Calculated properties

RuCoNiAl, (100)-oriented slab, ~7 Å thick, outermost Al replaced by Pt by DFT-r2SCAN -> magnetization M 1.0 μB per atom
PtNi3(010) surface (space group C2/m, No. 12), film 5.2 angstroms in thickness by DFT-HSE06 (remark: doubtful: the cells may be in different spin or electronic states, so their differences needn't come from the stated change) -> magnetization M 0.8 μB per atom
Co2Ag2Cu3 (space group C2/m) by DFT-r2SCAN -> magnetization M 0.5 μB per atom
ReCr2O6(001) surface (space group P4_2/mnm, No. 136), film 9.0 angstroms in thickness by r2SCAN+rVV10 -> magnetization M 0.8 μB per atom